According to PBE+D3(BJ), the (110) surface of 3C-SiC in F-43m (4.6 Å film, hydrogen-capped) (remark: doubtful: it includes the strain energy of another functional's geometry) has a surface formation energy with respect to the bulk and H2 molecules of 0.214 J m-2.